DFT results

FePt$_2$TaO$_8$ in Immm, temperature: 300, mass of: Ta, mass: 121.8 by Boltzmann equation in the hybrid HSE06, with Ta's mass set to 121.8 (remark: without scattering by spins, k-mesh untested) -> lattice thermal conductivity along the b axis at 300 K from the Boltzmann transport equation in HSE06 with the atomic mass of one element changed 22.52 W/m-K, lattice thermal conductivity along the c axis at 300 K (BTE, HSE06) with the atomic mass of one element altered 40.86 W/m-K